| formula | system | functional | remark | harmonic wavenumber [cm-1] | harmonic wavenumber with D in place of H [cm-1] |
|---|---|---|---|---|---|
| (101) surface of α-cristobalite SiO2 with 4.9 Q³ silanols/nm² | band of the O-H stretch of weakly hydrogen-bonded OH bonded to Si (the lower in wavenumber of 2 such; one mode per cell) at the reacting site before the step O-H* + Ru(EtCp)(dmpd) → O-Ru(EtCp)* + Hdmpd (dmpd = 2,4-dimethylpentadienyl), 1.6 nm² cell | r2SCAN+rVV10 | such values missed their lab check in r2SCAN+rVV10 | 3697 | 2693 |